First-principles data

Crystal, Space group, Case, Functional, Remark, Result
Mg2S3TeZn2, "R3m, #160", -0.75% biaxial strain parallel to (0001), PBEsol+D3(BJ), -, "energy relative to the unstrained cell 0.966 meV/atom; mean in-plane stress, positive in tension -0.856 GPa"
body-centered tetragonal In, -, +3% biaxial strain parallel to (100), r²SCAN+SOC, doubtful, energy relative to the unstrained cell 10.03 meV/atom
PbSiSn2, "P-6m2, #187", "under uniaxial strain of -3% in the [0001] direction, other dimensions fixed", r2SCAN meta-GGA, -, "energy relative to the unstrained cell 9.103 meV/atom; uniaxial stress, positive in tension -3.145 GPa"
B2F10Li3Na, "C2/m, #12", +1% biaxial strain parallel to (001), BEEF-vdW, -, "energy relative to the unstrained cell 0.207 meV/atom; mean in-plane stress, positive in tension 0.805 GPa"
S3Se3SnW2, "Cm, #8", +1.6% biaxial strain parallel to (001), PET-OMat-S+D3(BJ) (machine-learned potential), -, "energy relative to the unstrained cell 4.465 meV/atom; mean in-plane stress, positive in tension 2.120 GPa"
zinc-blende MgSe, "F-43m, #216", -1.6% biaxial strain parallel to (001), GGA-PBEsol, -, "energy relative to the unstrained cell 1.823 meV/atom; mean in-plane stress, positive in tension -0.700 GPa"
CaO2, "C2/c, #15", +3% uniaxial strain parallel to [010], GGA-PBEsol, -, "energy relative to the unstrained cell 4.288 meV/atom; uniaxial stress, positive in tension 3.764 GPa"
Cu2GeS2Te, "Imm2, #44", +1% uniaxial strain parallel to [010], GGA-PBEsol, -, "energy relative to the unstrained cell 0.608 meV/atom; uniaxial stress, positive in tension 0.955 GPa"
AlGa3N3P, "R3m, #160", +1% biaxial strain parallel to (0001), r2SCAN meta-GGA, -, "energy relative to the unstrained cell 2.906 meV/atom; mean in-plane stress, positive in tension 3.573 GPa"
AlBN2, P-4m2, +2.25% shear strain between [100] and [001], PET-MAD-S 1.6 (machine-learned potential), -, energy relative to the unstrained cell 2.835 meV/atom; shear stress 4.985 GPa
Ag2AuRbS2, "C2/m, #12", +0.8% biaxial strain parallel to (010), GGA-PBEsol, -, "energy relative to the unstrained cell 0.243 meV/atom; mean in-plane stress, positive in tension 0.176 GPa"
Al4CdP4Te, "R3m, #160", "under uniaxial strain of +2% in the [11-20] direction, other dimensions fixed", GGA-PBEsol, -, "energy relative to the unstrained cell 3.522 meV/atom; uniaxial stress, positive in tension 2.462 GPa"
Cu3N, Pm-3m, +2.25% biaxial strain in the (001) plane, LAK, -, "energy relative to the unstrained cell 8.034 meV/atom; mean in-plane stress, positive in tension 4.578 GPa"
PdRb2S2, "Immm, #71", +0.5% uniaxial strain parallel to [100], r2SCAN meta-GGA, -, "energy relative to the unstrained cell 0.189 meV/atom; uniaxial stress, positive in tension 0.458 GPa"
Cu2O2Sr, "I41/amd, #141", +0.5% biaxial strain parallel to (001), rigid-ion Morse (force field), doubtful: it relaxed to a cell whose proportions differ from the given one's by over 8%, "energy relative to the unstrained cell 0.197 meV/atom; mean in-plane stress, positive in tension 0.459 GPa"
ClCs4I4Tl, "I4, #79", -1.6% uniaxial strain parallel to [100], r2SCAN meta-GGA, -, "energy relative to the unstrained cell 0.671 meV/atom; uniaxial stress, positive in tension -0.249 GPa"
Sr4ZnIn, P4/mmm, "+2.4% uniaxial strain along [001], other dimensions held", SevenNet-0 (machine-learned potential), -, "energy relative to the unstrained cell 1.628 meV/atom; uniaxial stress, positive in tension 0.605 GPa"
Al3As3GaP, "Amm2, #38", +1.5% biaxial strain parallel to (001), r2SCAN meta-GGA, -, "energy relative to the unstrained cell 3.765 meV/atom; mean in-plane stress, positive in tension 1.806 GPa"
Hg2Se4TeZn3, "R3m, #160", "biaxially strained by +1% in the (0001) plane, cell otherwise fixed", GGA-PBEsol, -, "energy relative to the unstrained cell 1.960 meV/atom; mean in-plane stress, positive in tension 1.183 GPa"
hexagonal TeZn, "P63mc, #186", applied [1-100]–[11-20] shear of +3.6%, CHGNet 0.3.0 (machine-learned potential), -, energy relative to the unstrained cell 0.847 meV/atom; shear stress 0.289 GPa
TiRhCuGa, F-43m, +2.4% biaxial strain in the (111) plane, PET-OMat-S (machine-learned potential), -, "energy relative to the unstrained cell 13.15 meV/atom; mean in-plane stress, positive in tension 6.018 GPa"
anatase O2Ti, "I41/amd, #141", +1.5% uniaxial strain parallel to [100], r²SCAN+D3(BJ), -, "energy relative to the unstrained cell 1.996 meV/atom; uniaxial stress, positive in tension 3.779 GPa"
CdTe, -, +1.6% uniaxial strain parallel to [110], GGA-PBEsol, -, "energy relative to the unstrained cell 0.993 meV/atom; uniaxial stress, positive in tension 0.626 GPa"
IrNiPt2Ta2Zn2, "C222, #21", +0.8% biaxial strain parallel to (001), CHGNet 0.3.0 (machine-learned potential), -, "energy relative to the unstrained cell 1.026 meV/atom; mean in-plane stress, positive in tension 1.343 GPa"
In2Ga2PAs3, R3m, +3% biaxial strain in the (10-10) plane, DFT-LDA, -, "energy relative to the unstrained cell 16.86 meV/atom; mean in-plane stress, positive in tension 3.619 GPa"
In4N2PSb, "P3m1, #156", -2% biaxial strain parallel to (0001), r²SCAN+D3(BJ)-ATM, doubtful, energy relative to the unstrained cell 6.234 meV/atom
Cs2O2S2W, "C2/c, #15", -0.75% biaxial strain parallel to (001), PET-OMat-S (machine-learned potential), -, "energy relative to the unstrained cell 0.196 meV/atom; mean in-plane stress, positive in tension -0.133 GPa"
frankdicksonite (BaF2), -, +1.6% biaxial strain parallel to (110), optB88-vdW, -, "energy relative to the unstrained cell 2.528 meV/atom; mean in-plane stress, positive in tension 1.467 GPa"
GeO2, Ima2, "+2% uniaxial strain along [100], other dimensions held", r2SCAN meta-GGA, -, "energy relative to the unstrained cell 2.722 meV/atom; uniaxial stress, positive in tension 2.292 GPa"
Mg2NF, I41/amd, +2% biaxial strain in the (110) plane, GGA-PBEsol, -, "energy relative to the unstrained cell 6.132 meV/atom; mean in-plane stress, positive in tension 4.696 GPa"
15R-SiC, R3m, +0.8% biaxial strain in the (11-20) plane, r²SCAN+D3(BJ), -, "energy relative to the unstrained cell 2.368 meV/atom; mean in-plane stress, positive in tension 4.583 GPa"
pseudobrookite-type Al2O5Ti, -, "under uniaxial strain of +2.4% in the [010] direction, other dimensions fixed", MACE-MPA-0 (machine-learned potential), -, "energy relative to the unstrained cell 6.084 meV/atom; uniaxial stress, positive in tension 7.610 GPa"